Simulation summary

According to LAK on r2SCAN geometries, an O atom (bonded to 1 In, 1 Ga and 2 Zn; 3.22 Å from the defect) at an O vacancy (charge +2; the missing O was bonded to 2 In and 1 Ga; nearest metals In at 2.4 Å, In at 2.5 Å, Ga at 2.9 Å, Ga at 3.0 Å and Zn at 3.1 Å) in InGaZnO4 in a low-density amorphous state at 5.53 g/cm³ (remark: such values missed their lab check; a learned potential made the glass) has a quadrupole coupling C_Q of ¹⁷O of -2.13 MHz.